DFT results

At the r2SCAN with HSE06 band edges level, gallium on the niobium site (Ga_Nb) in GaNbO6Sr2 (I4/m) (in the growth regime where the defect forms most readily) shows an energy of defect formation with the Fermi level at the gap centre of -0.06 eV.
At the r2SCAN with HSE06 band edges level, a substitutional magnesium impurity at the calcium site (Mg_Ca) in PbCl2-type CaF2 (in the growth regime where the defect forms most readily) (remark: further charges may be stable) shows an energy of formation for net charge 0 with the electron chemical potential at the VBM of 0.81 eV.
At the r2SCAN + spin-orbit coupling level, V4Cr3Ni (Pmmm) shows a Ni orbital moment for magnetization along the a axis of 0.020 μ_B.
According to r2SCAN meta-GGA, F4MgPd (Cmmm) has an antiferromagnetic-to-paramagnetic transition temperature of 18 K.
According to r2SCAN meta-GGA, Ca6F3N2O (C2/m) has a me* (12° from c*) of 0.75 m₀, an electron m* at 12° relative to the a axis of 1.4 m₀ and an electron effective mass along b of 1.7 m₀.
According to r2SCAN + spin-orbit coupling, Ni2Pt4Rh3 (C2/m) has a magnetocrystalline anisotropy energy per unit volume of 1.53 MJ/m³, a magnetocrystalline anisotropy energy of 0.24 meV per magnetic atom, an anisotropy field Ba of 7.4 T, a magnetic hardness parameter κ of 2.66 and a theoretical (BH)_max of 54 kJ/m³.
According to r2SCAN meta-GGA, Th2CH (P3m1) has an atomic volume of 19.4 Å³ per atom.
According to r2SCAN+rVV10 with HSE06 band edges, a substitutional sulfur impurity at the oxygen site (S_O) in beta-O5V2 (P21/m) (position 2e, fractional coordinates 0.68, 0.25, 0.0, with the crystal's decomposition phases as atomic reservoirs) has an energy of formation for net charge +2 with the electron chemical potential at the VBM of -0.04 eV.
According to r2SCAN meta-GGA, Mg4PdPt (C2/m) has a Vzz(Pt) of -2.21 ×10²¹ V/m² and an electric field gradient asymmetry η at the platinum nucleus of 0.86.
According to r2SCAN meta-GGA, iridium-193 Mössbauer spectra of Fr5IrO6 (C2/m) has a Mössbauer quadrupole splitting of iridium of -1.50 mm/s, a Vzz(Ir) of -9.09 ×10²¹ V/m² and an electric field gradient asymmetry η at the iridium nucleus of 0.67.
According to r2SCAN meta-GGA, AgAu4Zn2Si (R-3m) has a Vzz(Ag) of 0.77 ×10²¹ V/m².
According to r2SCAN meta-GGA, wurtzite InN (P63mc) (at 300 K) has a κph ∥ a of 110 W/(m·K), a lattice thermal conductivity along the b axis of 110 W/(m·K) and a LTC along the c-axis of 130 W/(m·K). As measured, it has a thermal conductivity of 1 W/(cm K) (wurtzite, 300 K) and a thermal conductivity of 1.2 W/(cm K).